Computed values

crystal; space group; system; theory; remark; result; expt.
Li3AgCl4; R3m; -; PBEsol; -; "orientationally averaged effective hole mass (harmonic average) 2.152 m_0; shear modulus (VRH average) 5.88 GPa; Hill-averaged Young's modulus 16.42 GPa; C11 33.87 GPa; C12 20.84 GPa"; -
wurtzite MgTe; -; uniaxial strain ∥ [11-20]: -3%; r²SCAN; -; "orientationally averaged effective hole mass (harmonic average) 0.555 m_0; strain energy E_s 3.766 meV atom⁻¹; tension-positive uniaxial stress -1.208 GPa"; -
GeSi13; Cm; +1.6% uniaxial strain along [010]; GFN1-xTB (tight binding); doubtful: the gap is so narrow that the bands may be inverted; orientationally averaged effective hole mass (harmonic average) 0.290 m_0; -
POF; P21; +3.6% uniaxial strain along [001]; GLLB-SC; doubtful: the cell may not be fully relaxed; orientationally averaged effective hole mass (harmonic average) 1.479 m_0; -
Mg2Ge3ZnO6; Pm; -; r²SCAN; -; orientationally averaged effective hole mass (harmonic average) 1.308 m_0; -
Pb3CdSSe3; No. 44; uniaxial strain ∥ [100]: +1%; mTASK; -; orientationally averaged effective hole mass (harmonic average) 0.261 m_0; -
KTaO3; Pm-3m; -0.5% biaxial strain in the (110) plane; r²SCAN; doubtful; orientationally averaged effective hole mass (harmonic average) 1.463 m_0; -
NaBiTi2O6; No. 146; (0001)-plane biaxial strain: +1.2%; LDA; doubtful; orientationally averaged effective hole mass (harmonic average) 4.636 m_0; -
Mg2Cd2S3Se; No. 160; -; PBEsol+D3; -; orientationally averaged effective hole mass (harmonic average) 0.459 m_0; -
PbRuO3; No. 11; 2 GPa; rVV10; -; orientationally averaged effective hole mass (harmonic average) 0.508 m_0; -
LaAlSiO; No. 186; -; PBEsol; -; orientationally averaged effective hole mass (harmonic average) 0.696 m_0; -
InAlSb2; P-4m2; at 2 GPa; r²SCAN; -; orientationally averaged effective hole mass (harmonic average) 0.144 m_0; -
C3Br3N3; No. 15; -; r2SCAN+D3(BJ); doubtful; orientationally averaged effective hole mass (harmonic average) 1.577 m_0; -
WMo2S6; -; sheet, +4.5% biaxial strain in its plane; GFN1-xTB (tight binding); -; "orientationally averaged effective hole mass (harmonic average) 0.966 m_0; strain energy E_s 41.77 meV atom⁻¹; average in-plane stress (tensile positive) 4.496 N/m"; -
KSrGeO3F; No. 187; -; PBEsol; doubtful; orientationally averaged effective hole mass (harmonic average) 1.508 m_0; -
TiGe2O6; P-31m; -; TASK; -; orientationally averaged effective hole mass (harmonic average) 1.143 m_0; -
Sr2BiSbO6; R-3; at 4 GPa; PBEsol; -; orientationally averaged effective hole mass (harmonic average) 1.141 m_0; -
SbGaF6; No. 148; -; r²SCAN; doubtful: two programs disagree under PBEsol; orientationally averaged effective hole mass (harmonic average) 2.195 m_0; -
WMoS3Te; -; free-standing 2D crystal, biaxial in-plane strain ε = +3.2%; PBEsol; -; "orientationally averaged effective hole mass (harmonic average) 2.043 m_0; strain energy E_s 27.50 meV atom⁻¹; average in-plane stress (tensile positive) 4.438 N/m"; -
Li3PO4; No. 121; -; OFR2; doubtful; orientationally averaged effective hole mass (harmonic average) 5.778 m_0; -
C6H4BrNO2; P-1; at 1.5 GPa; r2SCAN+D3(BJ); -; orientationally averaged effective hole mass (harmonic average) 2.548 m_0; -
SeF6; No. 229; 6 GPa; r²SCAN; doubtful; orientationally averaged effective hole mass (harmonic average) 4.689 m_0; -
O; No. 12; 3 GPa; r2SCAN+D3(BJ); doubtful; orientationally averaged effective hole mass (harmonic average) 2.240 m_0; -
Mg2Cd4Se2S3Te; No. 8; -; PBEsol; -; orientationally averaged effective hole mass (harmonic average) 0.374 m_0; -
CrTeBr; No. 12; -; rVV10; -; "orientationally averaged effective hole mass (harmonic average) 0.581 m_0; shear modulus (VRH average) 15.16 GPa; Hill-averaged Young's modulus 38.62 GPa; largest single-site spin moment (m_max) 3.116 μB; Poisson's ratio ν_H in the Hill approximation 0.274"; -
LaAlP2O6; No. 166; 10 GPa; mTASK; doubtful; orientationally averaged effective hole mass (harmonic average) 2.627 m_0; -
CH4N2Se; P-421m; +3% biaxial strain in the (001) plane; r2SCAN+D4; doubtful; orientationally averaged effective hole mass (harmonic average) 2.452 m_0; -
PbI2; No. 62; -; r²SCAN; -; "orientationally averaged effective hole mass (harmonic average) 1.326 m_0; shear modulus (VRH average) 4.11 GPa; Hill-averaged Young's modulus 10.96 GPa; Poisson's ratio ν_H in the Hill approximation 0.332; speed of sound (longitudinal, polycrystalline) 1.712 km s⁻¹"; PbI2 (CdI2 type, P-3m1): shear modulus = 6.59 GPa (298 K, Hill average from single-crystal constants, Brillouin scattering), Poisson's ratio = 0.313 (298 K, Hill average from single-crystal constants, Brillouin scattering), longitudinal speed of sound = 1.975 km/s (298 K, Hill average from single-crystal constants, Brillouin scattering)
SrSbVO5; No. 2; (100)-plane biaxial strain: -3%; r²SCAN; -; "orientationally averaged effective hole mass (harmonic average) 1.471 m_0; strain energy E_s 6.451 meV atom⁻¹; average of the two in-plane principal stresses (tension taken as positive) -2.103 GPa"; -
ordered Sn0.5Si2.5N4; No. 216; -; r²SCAN; -; "orientationally averaged effective hole mass (harmonic average) 0.868 m_0; shear modulus (VRH average) 195.5 GPa; Hill-averaged Young's modulus 477.9 GPa; C11 442.6 GPa; C12 208.9 GPa"; -
ZrMoWO8; Cm; +1.5% uniaxial strain along [010], other dimensions held; GLLB-SC; doubtful; orientationally averaged effective hole mass (harmonic average) 2.524 m_0; -
C16H10ZnN4O2; No. 2; uniaxial strain ∥ [100]: +1.2%; rVV10; doubtful; orientationally averaged effective hole mass (harmonic average) 3.201 m_0; -